First-principles data

ZnAl2O4 spinel in Fd-3m, O vacancy by r2SCAN with HSE06 band edges (remark: further charges may be stable) -> number of unpaired electrons (q = +2) 0.00, number of unpaired electrons (q = +1) 1, number of unpaired electrons (q = 0) 0.00